Computed values

Calculations on an AgMnSe₂(10-10) slab (P-3m1) (9.8 Å slab) with optB88-vdW yield a density of states N(E) averaged over approximately E_F ± 0.2 eV of 0.349 states/eV per atom, an electron spin polarization in an energy window around E_F of 99.90 % and a maximum local spin moment of 4.208 μ_B.
With r²SCAN, we obtain for Zr6GaBi2 (P-62m) a density of states N(E) averaged over approximately E_F ± 0.4 eV of 0.423 states/eV per atom, a G_H of 55.07 GPa, a VRH-averaged elastic modulus E of 141.1 GPa, an elastic tensor component C11 of 189.2 GPa, an elastic tensor component C12 of 80.81 GPa and an elastic tensor component C13 of 74.18 GPa.
Calculations on MgHf5N6 (C2/m) with PET-OMAD-S (machine-learned potential) (remark: without LO-TO splitting) yield a highest phonon wavenumber at q = 0 (without LO–TO splitting) of 570 cm^-1.
Calculations on the (010) surface of AuAg4Al (Cmmm) (12.5 Å film) with r2SCAN+SOC (remark: doubtful: it includes the strain energy of another functional's geometry) yield an E_surf of 1.11 J m⁻².
Calculations on ZrRh₃Zn₂ (P-3m1) with HSE12s yield a density of states N(E) averaged over approximately E_F ± 0.4 eV of 0.281 states/eV per atom.
With HSE, we obtain for FrSnTe₃ (P-1) a volume per atom of 46.8 Å^3/atom.
With r²SCAN, we obtain for a Bi-for-Ti substitution (Bi_Ti) in MgTiF₆ (P-31c) (1 of 6 replaced) a lattice constant a of 4.968 angstrom, a unit-cell edge length c of 9.227 angstrom, an average distance from the impurity site to the 6 nearest atoms of 2.133 angstrom and a ΔV_atom/V_atom of 2.578 %.
Calculations on a Sn₂Si₃C₂Ge₃(1 0 0) slab (I-4m2) (7.5 Å slab) with DFT-LDA yield a density of states N(E) averaged over approximately E_F ± 0.2 eV of 0.301 states/eV per atom.
Calculations on a Sr₃GeO(0 0 1) slab (Pnma) (10.6 Å slab) with PBEsol+D3 (remark: doubtful: it includes the strain energy of another functional's geometry) yield an E_surf of 0.98 J m⁻².
With GGA-PBEsol, we obtain for the (010) surface of Na6CdGe2 (C2/m) (10.4 Å film) an E_surf of 0.42 J m⁻².
With HSE, we obtain for Ba₂Ag₂Cu₂SeS₃ (Cm) a theoretical density of 5.767 g/cm³, a mean nearest-neighbour distance of 2.495 angstrom, a lattice constant a of 13.78 angstrom, a lattice parameter b of 5.962 angstrom, a unit-cell edge length c of 5.555 angstrom and a lattice angle β of the conventional cell of 90.14 deg.
With PET-OMat-S+D3(BJ) (machine-learned potential), we obtain for HgZn₄SeTe₄ (R3m) a formation energy of -0.35 eV/atom.